DFT results

A Zn atom (bonded to 4 O; 3.70 Å from the defect) at interstitial H (charge +1; as a hydroxyl; nearest metals Zn at 2.5 Å, Zn at 2.5 Å, Zn at 2.6 Å, Ga at 3.1 Å and In at 3.6 Å) in amorphous In-Ga-Zn-O (In:Ga:Zn = 1:3:6) was studied in DFT-r2SCAN (remark: not checked against measurements; a learned potential made the glass; includes a lasting rearrangement of the glass; without the cell's charged background, about 0.2 eV higher per unit of positive charge; with the core hole its sign may differ), where its initial-state ΔBE(Zn 1s) vs. the Zn mean in the defect-free film equals 0.01 eV and its initial-state Zn 1s core-level shift (CLS) from the same atom's binding energy in the pristine structure equals 0.08 eV.
Within r2SCAN+rVV10, the reaction Al* + 3 F* + 3 HNMe2(g) → Al vacancy + Al(NMe2)3(g) + 3 HF(g) at a top Al atom (originally bonded to 5 F) on (11-20)-oriented α-AlF3 (lateral cell area of 1.39 nm²) (remark: this method missed its lab check on which materials etch) is found to have an energy of the overall reaction per atom removed of 7.46 eV.